We ran r²SCAN on EuCoOSe in P6$_{3}$mc and found that its σ$_{abs}$/V for a small spherical nanoparticle in water at λ = 400–700 nm is 6.9 μm²/μm³ and its σ$_{abs}$/V for a small spherical nanoparticle in water at λ = 700–1350 nm is 11 μm²/μm³.